First-principles data

At the GGA-PBEsol level, the (1 0 0) face of W-Pt-Cu compound WPt4Cu3 in I4/mmm (thickness t = 5.8 Å) shows a calculated E_gap of 0.00 eV.
At the r2SCAN+SOC level, Ca4HfNb3N8 in R-3m shows a formation energy per atom of -1.48 eV per atom.